1. monoclinic lanthanum orthovanadate [P21/c, No. 14], H(O) defect (site 1 of 4), 1 of 16 replaced: HSE06 ΔE_sub 4.03 eV
2. Ba4Sn3O10 [I4/mmm], Ta substituting for Sn (site 2 of 2), 1 in 6: r²SCAN ΔE_sub -3.60 eV
3. TiSi2 [P3212], Pb substituting for Ti, 1 in 9: BEEF-vdW (remark: doubtful: it includes the strain energy of another functional's geometry) ΔE_sub 5.23 eV
4. triclinic In2Ga3Al3Sb8 [P1, No. 1], Te(Sb) defect (site 6 of 8), 1 of 16 replaced: r²SCAN+D3(BJ) (remark: doubtful: it includes the strain energy of another functional's geometry) ΔE_sub 0.30 eV